Formula, Space group, System, Theory, Remark, Result
Al3Ni, "Pnma, #62", Al_Ni-V_Ni pair, r2SCAN, this method missed its lab check on diffusion in compounds, "defect formation energy (effective), E_f^eff, for the on-stoichiometry crystal at 300 °C 2.69 eV"
W, Im-3m, "free-standing 0.67 nm thick (110) film, 3 atomic layers, with 7 N atoms/nm² adsorbed in an ordered layer on the top face", r2SCAN, -, electronic density of states D(EF) per atom of the conducting material 0.628 states/(eV atom)